Within r²SCAN, Y3Tl (space group Pm-3m, cubic) is found to have a mass density of 6.76 g/cm^3, an energy above the lowest-energy combination of other phases of 65 meV per atom, an E_coh of 3.86 eV atom⁻¹ and a D(E_F) of 0.68 per eV per atom.
BaCa2In6O12 (space group P-6, hexagonal) was studied in an optimally tuned hybrid (PBE-based), where its tuned short-range Hartree–Fock exchange fraction equals 23.5 % and its WF spread Ω for the orbital used to tune the hybrid equals 1.39 Å².
As measured, GeS2 (phase not stated) has a band gap of 3.4 eV. Within HSE, germanium disulphide (space group P42/nmc, tetragonal) is found to have a theoretical E_gap of 2.26 eV.
CaSn2O3 (space group Pnma) (scheme: MBD-FI, parts: layers) was studied in HSE06 without dispersion (on r2SCAN+rVV10's structures), where its exfoliation energy (HSE06, no vdW correction) equals 4.9 meV/Å².
NaAlPo2 (space group Ibam, orthorhombic) (no spin) was studied in r2SCAN+rVV10, where its theoretical E_g^dir equals 1.31 eV.
Within r2SCAN+rVV10, a (10-3) slab of Bi3SbTe6 (space group P21/m, monoclinic) is found to have an E_surf of 0.24 J/m².
Within HSE, Ag2BeGeSe4 (space group I-4) is found to have a theoretical E_gap of 1.69 eV.
Within HSE06+D3, ScSb15Br48 (space group Cm, monoclinic) is found to have a theoretical band gap including spin-orbit coupling of 3.45 eV, a mass density of 4.71 g/cm^3 and an energy above the lowest-energy combination of other phases of 27 meV per atom.